Calculated properties

| Compound | Symmetry | System | Theory | Remark | Result |
|---|---|---|---|---|---|
| 3C-SiC | F$\bar{4}$3m, #216 | point defect Zn$_{\mathrm{Si}}$, 3C polytype, charge 0, spin 1, about C3v symmetry, nucleus: C with 4 Si at 1.89 to 1.90 Å, 2.96 Å from the atom with the most spin, mean of 6 alike | r²SCAN on HSE06 geometries | in a test radical the isotropic part was over 25% off the all-electron value | isotropic ¹³C hyperfine coupling a 7.00 MHz; axial ¹³C hyperfine coupling b (A∥ = a + 2b) 2.74 MHz |
| diamond (C) | - | point defect Ga$_{\mathrm{C}}$, charge +1, spin 1, about C3v symmetry, nucleus: C with 4 C at 1.51 to 1.56 Å, 1.51 Å from the atom with the most spin, mean of 6 alike | PBEsol on HSE06 geometries | probably depends on the cell's size | isotropic ¹³C hyperfine coupling a -1.95 MHz; axial ¹³C hyperfine coupling b (A∥ = a + 2b) 1.45 MHz; net spin on the atom (in its Voronoi cell) 0.024 electrons |